First-principles data

Ge6Sn2Se7Te in Pm (-1.5% (001) biaxial strain) was studied in r²SCAN, where its longest Se–neighbour distance in the first coordination sphere equals 3.318 angstrom and its strain perpendicular to the (001) plane equals 2.847 %.

Within PBEsol, Li2H6SeSO10 in P1 is found to have a longest Se–neighbour distance in the first coordination sphere of 1.731 angstrom.

HfPtSe2Te2 in P2/m (at 2 GPa) was studied in r²SCAN+D3(BJ), where its longest Se–neighbour distance in the first coordination sphere equals 2.659 angstrom and its volumetric strain equals -6.205 %.

Within PBE, CsAuSe in Cmcm (+3.6% uniaxial strain along [100]) is found to have a longest Se–neighbour distance in the first coordination sphere of 2.452 angstrom and a ⟨ε⊥⟩ of -0.321 %.

ordered GeS0.5Se1.5 in C2 (+1.2% (001) biaxial strain) was studied in r²SCAN, where its longest Se–neighbour distance in the first coordination sphere equals 2.374 angstrom and its strain perpendicular to the (001) plane equals -1.199 %.

Sb4SeTe5 in P1 (+1% biaxial strain in the (010) plane) was studied in r²SCAN+D3(BJ), where its longest Se–neighbour distance in the first coordination sphere equals 2.865 angstrom and its strain perpendicular to the (010) plane equals -0.685 %.

Sn2CSe6 in C222 (at 1.5 GPa) was studied in PBEsol, where its longest Se–neighbour distance in the first coordination sphere equals 2.548 angstrom and its volumetric strain equals -5.230 %.

HfPtSe4 in P2/m (+1% biaxial strain in the (100) plane) was studied in PBE+D3(BJ), where its longest Se–neighbour distance in the first coordination sphere equals 2.677 angstrom and its strain perpendicular to the (100) plane equals -0.929 %.

Within PBEsol, Mg3Zn5S4Se4 in Pm (uniaxial [010] strain of -0.75%) is found to have a longest Se–neighbour distance in the first coordination sphere of 2.553 angstrom and a ⟨ε⊥⟩ of 0.236 %.

WMoSe2Te2 in Pm (uniaxial [100] strain of +2%) was studied in rev-vdW-DF2, where its longest Se–neighbour distance in the first coordination sphere equals 2.707 angstrom and its ⟨ε⊥⟩ equals -0.644 %.

Within PBE+D3(BJ), TeSe11 in C2 (-1.2% (001) biaxial strain) is found to have a longest Se–neighbour distance in the first coordination sphere of 2.635 angstrom and a strain perpendicular to the (001) plane of 0.735 %.

Within PBE, CdZnSSe in Pmm2 (uniaxial [001] strain of -1.6%) is found to have a longest Se–neighbour distance in the first coordination sphere of 2.648 angstrom and a ⟨ε⊥⟩ of 0.645 %.

Cd2ZnSeTe2 in Imm2 (+1% biaxial strain in the (100) plane) was studied in r²SCAN, where its longest Se–neighbour distance in the first coordination sphere equals 2.695 angstrom and its strain perpendicular to the (100) plane equals -0.853 %.

Within PBE, Cd2Hg2S2TeSe in Pm (uniaxial [001] strain of +1.6%) is found to have a longest Se–neighbour distance in the first coordination sphere of 2.744 angstrom and a ⟨ε⊥⟩ of -0.552 %.

Within PBEsol, Pb2MgSSe2 in Immm is found to have a longest Se–neighbour distance in the first coordination sphere of 3.129 angstrom.

ordered Cd0.5Zn0.5Se in Cm (-1.6% (001) biaxial strain) was studied in PBEsol, where its longest Se–neighbour distance in the first coordination sphere equals 2.636 angstrom and its strain perpendicular to the (001) plane equals 1.712 %.

Within r²SCAN, CdZn2SeTe2 in Cm (-2.4% (010) biaxial strain) is found to have a longest Se–neighbour distance in the first coordination sphere of 2.628 angstrom and a strain perpendicular to the (010) plane of 2.067 %.

Rb2Pd3Se4 in Fddd (+1.5% biaxial strain in the (001) plane) was studied in PBEsol, where its longest Se–neighbour distance in the first coordination sphere equals 2.465 angstrom and its strain perpendicular to the (001) plane equals -1.566 %.

Within PBE, CdZnSeTe in Pm (+1% (001) biaxial strain) is found to have a longest Se–neighbour distance in the first coordination sphere of 2.694 angstrom and a strain perpendicular to the (001) plane of -0.865 %.

Sn2SiGeSe8 in P-1 (at 1 GPa) was studied in PBEsol, where its longest Se–neighbour distance in the first coordination sphere equals 2.993 angstrom and its volumetric strain equals -1.999 %.

Within PBE+D3(BJ), BeZnSeTe in Pmm2 (+3.6% biaxial strain in the (100) plane) is found to have a longest Se–neighbour distance in the first coordination sphere of 2.460 angstrom and a strain perpendicular to the (100) plane of -0.648 %.

Mg2Cd2SeTe3 in Cm (uniaxial [001] strain of -0.8%) was studied in r²SCAN, where its longest Se–neighbour distance in the first coordination sphere equals 2.698 angstrom and its ⟨ε⊥⟩ equals 0.265 %.